DFT results

We ran PBEsol on BaLaMn2S5 (#123) (at 4 GPa) and found that its V/N is 19.7 Å³ per atom. We ran r2SCAN on Cu2CaGeSe4 (#121) and found that its V/N is 24.0 Å³ per atom. We ran HSE06 on Ag6Ge2O7 (#4) (-1% uniaxial strain parallel to [001]) and found that its calculated direct band gap is 1.414 eV, its E(ε) − E(0) is 0.120 meV/atom and its σ (uniaxial, tension positive) is -0.300 GPa. We ran PBEsol on SrMgS2 (#59) and found that its aggregate shear-wave velocity V_S is 3.014 km/s and its Debye temperature derived from elastic moduli is 352.7 K.